{"compound": "C1 Si1", "space_group": "F4̄3m, cubic", "system": "Ga on Si's site at the Si core of the Lomer edge dislocation, Burgers vector 1/2⟨110⟩, line along ⟨110⟩, glide plane (001), core structure: 5/7 ring, one defect per 12.3 Å of line", "method": "r2SCAN meta-GGA", "remark": "the crystal between the cell's cores is strongly sheared", "nearest-neighbour distance of Ga in the bulk, charge state -1 [Å]": 2.00, "Löwdin atomic charge on Ga in the bulk (q = -1) [e]": 0.53}